Calculated properties

When Ga on Si's site near the interface of amorphous SiO2 on amorphous InGaZnO4 (model 2) (5.7 Å into the amorphous SiO2 from interface 1, at a site bonded to 4 O) is calculated with hybrid DFT (HSE06) (remark: one site in one model; this method missed its lab check), the thermodynamic charge-state transition energy (0/-1) measured from the valence band top of amorphous InGaZnO4 is 0.31 eV, the trap depth below the conduction band of amorphous InGaZnO4, 0/-1 transition is 2.31 eV, the thermodynamic charge-state transition energy (0/-1) measured from the valence band top of amorphous SiO2 is 1.47 eV and the trap depth below the conduction band of amorphous SiO2, 0/-1 transition is 6.00 eV.
When V_O+NH near the interface of amorphous Al2O3 on amorphous InGaZnO4 (6.4 Å into the amorphous InGaZnO4 from interface 1) is calculated with HISS (remark: one site in one model; the passivant doesn't stay bonded at the defect; the defect moves or rebonds away from this site; includes a wider rearrangement of the stack; an unsure charge correction; its depth differs with its charge; the same calculation in HSE06 missed its lab check), the thermodynamic charge-state transition energy (+6/+4) measured from the valence band top of amorphous InGaZnO4 is 1.53 eV.
We ran HISS on Ga-site Sn with added H close to the a-HfO2/a-InGaZnO4 interface (1.2 Å into the amorphous InGaZnO4 from interface 1) (remark: one site in one model; one charge is only metastable; the glass itself may hold the carrier; includes a wider rearrangement of the stack; an unsure charge correction; the same calculation in HSE06 missed its lab check) and found that its thermodynamic charge-state transition energy (+2/0) measured from the valence band top of amorphous InGaZnO4 is 3.88 eV.